When polar orthorhombic (Pca21) ZrO₂ with La on 6.25% of the cation sites and Nb on 6.25% of the cation sites ((001) film with εxx = εyy = +2% in the film plane, one quasirandom Zr₂₈La₂Nb₂O₆₄ supercell, monodomain, index 1 for the long axis, index 3 for the polarization direction relative to fluorite) is calculated with LDA (remark: not checked against measurements), the C11 is 268 GPa, the C22 is 352 GPa, the C33 is 321 GPa, the C23 is 113 GPa, the C13 is 84 GPa and the C12 is 92 GPa.